InGaZnO₄ in a low-density amorphous state at 5.24 g/cm³, O atom (bonded to 2 In and 1 Ga; 3.81 Å from the defect) at an O vacancy holding one H (charge +1; as H on metal; the missing O was bonded to 1 In, 1 Ga and 1 Zn; nearest metals In at 2.1 Å, Zn at 2.4 Å, Ga at 3.3 Å, In at 3.5 Å and Zn at 3.7 Å) by HSE06 on r2SCAN geometries (remark: such values missed their lab check; a learned potential made the glass; includes a lasting rearrangement of the glass) => electric quadrupole coupling constant C_Q of the O-17 nucleus 4.66 MHz